{"compound": "cubic dicopper oxide (Cu2O)", "space_group": "Pn-3m", "method": "PBEsol", "modulus of rigidity (Hill average) [GPa]": 5.67, "modulus of elasticity (Hill average) [GPa]": 16.75, "second-order elastic constant C44 [GPa]": 4.71, "experiment": "shear modulus 10.35 GPa (cuprite), Young's modulus 30.12 GPa (cuprite, 293 K), C44 12.1 GPa (pulse-echo)"}
{"compound": "cubic perovskite caesium cadmium fluoride", "space_group": "Pm-3m", "system": "(111)-plane biaxial strain: +2%", "method": "PBEsol", "electron effective mass [m_0]": 0.40}
{"compound": "CuAu-ordered CuInS2", "space_group": "P-4m2", "system": "at 2 GPa", "method": "LDA", "remark": "doubtful", "modulus of rigidity (Hill average) [GPa]": 26.06, "modulus of elasticity (Hill average) [GPa]": 71.33, "second-order elastic constant C11 [GPa]": 138.7, "second-order elastic constant C12 [GPa]": 54.28, "second-order elastic constant C13 [GPa]": 79.19, "second-order elastic constant C33 [GPa]": 112.6}
{"compound": "tetragonal Ba2RuNbO6", "space_group": "P4/mmm", "method": "SevenNet-l3i5 (machine-learned potential)", "lowest optical-branch frequency at the BZ center (negative for an imaginary mode) [1/cm]": 82.80}